{"compound": "Cd8S4Se3Te", "space_group": "Pm", "system": "neutral antisite sulfur on the selenium sublattice (site 3 of 3), 32-atom host supercell, chemical potentials taken from the elemental phases", "method": "r2SCAN meta-GGA", "remark": "doubtful: it includes the strain energy of another functional's geometry", "E_form [eV]": 0.0}
{"compound": "ordered Sn0.5Ge0.5O2", "space_group": "Pmn2_1", "method": "SevenNet-0 (machine-learned potential)", "V/N [Å³/atom]": 11}
{"compound": "In2Ga2AsN3", "space_group": "Fmm2", "method": "PET-OMAD-S (machine-learned potential)", "bulk modulus B [GPa]": 117}
{"compound": "Al3Sb2As", "space_group": "P3m1", "system": "mercury on the aluminum site (next to 1 As and 3 Sb), 1/12 substitution", "method": "PET-OMat-S (machine-learned potential)", "energy of substitution [eV]": 1.1}
{"compound": "NiCu(110) surface", "space_group": "C2/m", "system": "film thickness 7.1 Å", "method": "DFT (PBEsol)", "work function Φ [eV]": 4.5}
{"compound": "CoIrCl6", "space_group": "C2", "system": "2D sheet, 1-layer", "method": "DFT-LDA", "ionization energy [eV]": 6.5}
{"compound": "ordered Sn0.25Ge0.125Si0.625", "space_group": "R3m", "system": "aluminum on the silicon site (next to 4 Si), 1/20 substitution", "method": "DFT (PBEsol)", "electronic DOS in a window of about ±0.4 eV centered on the Fermi energy [states/eV per atom]": 0.136}
{"compound": "CoPd", "space_group": "P-6m2", "system": "(11-20) surface, 5.3 Å film", "method": "DFT (PBEsol)", "electronic DOS in a window of about ±0.2 eV centered on the Fermi energy [states/eV per atom]": 1.374, "DOS spin polarization near E_F [%]": -77.45, "maximum spin magnetic moment on a single atom [μB]": 2.016}
{"compound": "RhCoAl2", "space_group": "P4/mmm", "system": "(110) surface, 6.2 Å film", "method": "DFT (PBE)", "computed bandgap energy [eV]": 0.0}
{"compound": "thorium silicate", "space_group": "I4_1/amd", "system": "neutral thorium vacancy defect, cell size N_atoms = 36", "method": "DFT (PBEsol)", "cell spin magnetic moment [μB]": 4, "maximum spin magnetic moment on a single atom [μB]": 0.391}
{"compound": "Na2ZnSe2", "space_group": "Ibam", "system": "N substituting for Se, 12.5% N", "method": "r2SCAN meta-GGA", "cell spin magnetic moment [μB]": 1, "maximum spin magnetic moment on a single atom [μB]": 0.568}
{"compound": "rubidium hexaiodoplatinate", "space_group": "Fm-3m", "method": "r2SCAN meta-GGA", "bulk modulus B [GPa]": 12}
{"compound": "ordered Ga0.5Al0.5P(100) surface", "space_group": "P-4m2", "system": "film thickness 9.6 Å", "method": "DFT-LDA", "surface energy γ [J/m²]": 1.1}
{"compound": "CoCu2(100) surface", "space_group": "C2/m", "system": "film thickness 6.1 Å", "method": "DFT (PBE)", "electronic DOS in a window of about ±0.2 eV centered on the Fermi energy [states/eV per atom]": 1.080, "DOS spin polarization near E_F [%]": -67.55, "maximum spin magnetic moment on a single atom [μB]": 1.542}
{"compound": "ordered AlSe0.5S0.5", "space_group": "R3m", "system": "chlorine on the sulfur site (site 1 of 2), 1/8 substitution", "method": "PBE+D3(BJ)", "energy of substitution [eV]": 1.0}
{"compound": "NaInTe2(101) surface", "space_group": "I4/mcm", "system": "film thickness 10.8 Å", "method": "PET-OMat-S (machine-learned potential)", "surface energy γ [J/m²]": 0.3}